First-principles data

r2SCAN gives the junction between (100)-oriented NiSi and (111)-oriented Si (remark: an idealized interface; this method failed its lab check) a Φ$_{Bn}$ of 0.28 eV and a Schottky barrier height for holes of 0.49 eV.
r²SCAN with hybrid band edges predicts that the amorphous Hf$_{0.6}$Be$_{0.4}$O$_{1.6}$/4H-SiC interface (remark: a learned potential made the glass; this method failed a lab check: barrier for electrons) has a conduction band offset of Hf$_{0.6}$Be$_{0.4}$O$_{1.6}$ with respect to 4H-SiC of 0.969 eV.
r2SCAN predicts that cobalt substitution for nickel at the type B interface between NiSi$_2$(111) and Si(111) (1.95×10¹⁴/cm²) (remark: the Fermi level reaches a band edge; an idealized interface; this method failed its lab check) has a Φ$_{Bn}$ of 0.74 eV and a Schottky barrier height for holes of 0.04 eV.
r²SCAN+rVV10 with HSE06 band edges gives a film of Pt$_2$Si (101) on HfS$_2$ (0001) (remark: this method failed a lab check: a barrier's change between two metals on one substrate) a φ$_{Bn}$ of 0.30 eV and a φ$_{Bp}$ of 1.54 eV.
r²SCAN with HSE06 band edges gives α-Ga$_2$O$_3$ (0001) with a VB overlayer (remark: this method failed its lab check) a φ$_{Bn}$ of -0.04 eV and a φ$_{Bp}$ of 4.66 eV.
r²SCAN+rVV10 with HSE06 band edges gives the ZrSiSe/monolayer MoS$_2$ contact (remark: this method failed a lab check: a barrier's change between two contacts, against spectra) a φ$_{Bn}$ of 0.804 eV and a φ$_{Bp}$ of 1.274 eV.
r²SCAN with hybrid band edges predicts that the amorphous Ti$_{0.6}$Be$_{0.4}$O$_{1.37}$N$_{0.15}$/GaN interface (remark: a learned potential made the glass; this method failed a lab check: barrier for electrons) has a conduction band offset of Ti$_{0.6}$Be$_{0.4}$O$_{1.37}$N$_{0.15}$ with respect to GaN of 0.596 eV.
r²SCAN with HSE06 band edges gives VIr3 on 3C-SiC(001) (remark: this method failed its lab check) a φ$_{Bn}$ of 0.67 eV and a φ$_{Bp}$ of 1.55 eV.
r²SCAN+rVV10 with HSE06 band edges predicts that Fm-3m Rh(110) on F-43m ZnS(110) (remark: this method failed a lab check: a barrier's change between two metals on one substrate) has a φ$_{Bn}$ of 1.54 eV and a φ$_{Bp}$ of 1.87 eV.
r²SCAN with HSE06 band edges predicts that YH2 on β-Ga2O3(001) (remark: this method failed its lab check) has a φ$_{Bn}$ of -0.09 eV and a φ$_{Bp}$ of 4.28 eV.
r²SCAN+rVV10 with HSE06 band edges predicts that Cu$_3$Au (111) on a paratellurite-type TeO$_2$ (101) substrate has a φ$_{Bn}$ of 1.52 eV.
HSE06 gives Mg_In substitutional defect at the interface between Au(001) and InP(001) (1.43×10¹⁴/cm²) (remark: a lone dopant may differ; an idealized interface; the same calculation in r2SCAN failed its lab check on Si and Ge) a Φ$_{Bn}$ of 0.62 eV and a Schottky barrier height for holes of 0.73 eV.
r²SCAN with HSE06 band edges predicts that ZrC on H-terminated diamond(001) (remark: this method failed its lab check) has a φ$_{Bn}$ of 4.19 eV and a φ$_{Bp}$ of 1.11 eV.
r²SCAN+rVV10 with HSE06 band edges predicts that a film of TiC (100) on InGaZnO$_4$ (11$\bar{2}$0) (remark: this method failed a lab check: a barrier's change between two metals on one substrate) has a φ$_{Bn}$ of 0.57 eV and a φ$_{Bp}$ of 2.42 eV.
r²SCAN with HSE06 band edges predicts that GaAs (110) with a WNi$_4$ overlayer (remark: this method failed its lab check) has a φ$_{Bn}$ of 0.65 eV and a φ$_{Bp}$ of 0.58 eV.
r²SCAN with HSE06 band edges predicts that CdSe (000$\bar{1}$) with an YAu overlayer (remark: this method failed its lab check) has a φ$_{Bn}$ of -0.02 eV and a φ$_{Bp}$ of 1.43 eV.
r²SCAN+rVV10 with HSE06 band edges gives a film of NiGe (001) on hexagonal BN (0001) (remark: this method failed a lab check: a barrier's change between two metals on one substrate) a φ$_{Bn}$ of 2.83 eV and a φ$_{Bp}$ of 2.69 eV.
r²SCAN+rVV10 with HSE06 band edges gives monolayer SnSe2 on Al(110) (remark: the sheet didn't stay whole; this method failed a lab check: a barrier's change between two contacts, against spectra) a φ$_{Bn}$ of 0.707 eV and a φ$_{Bp}$ of 0.728 eV.
r²SCAN+rVV10 with HSE06 band edges gives R-3m PdCoO2(0001) on F-43m ZnS(111)A (remark: this method failed a lab check: a barrier's change between two metals on one substrate) a φ$_{Bn}$ of 0.97 eV and a φ$_{Bp}$ of 2.44 eV.
r²SCAN with HSE06 band edges gives AlN (000$\bar{1}$) with an Yb overlayer (remark: this method failed its lab check) a φ$_{Bn}$ of 2.03 eV and a φ$_{Bp}$ of 3.58 eV.
r²SCAN+rVV10 with HSE06 band edges gives Au (001) on a BN (0001) (layered boron nitride type) substrate a φ$_{Bn}$ of 3.54 eV.
r²SCAN+rVV10 with HSE06 band edges gives a film of TaP (103) on monoclinic Al$_2$O$_3$ (100) (remark: this method failed a lab check: a barrier's change between two metals on one substrate) a φ$_{Bn}$ of 3.43 eV and a φ$_{Bp}$ of 3.21 eV.
r²SCAN+rVV10 with HSE06 band edges gives a film of W$_5$Si$_3$ (101) on BaSiO$_3$ (001) (remark: this method failed a lab check: a barrier's change between two metals on one substrate) a φ$_{Bn}$ of 1.58 eV and a φ$_{Bp}$ of 4.88 eV.
HSE06 gives Te_As at the interface of Al(001) with As-terminated GaAs(001) (1.56×10¹⁴/cm²) (remark: an idealized interface; the same calculation in r2SCAN failed its lab check on Si and Ge) a Φ$_{Bn}$ of 0.35 eV and a Schottky barrier height for holes of 1.00 eV.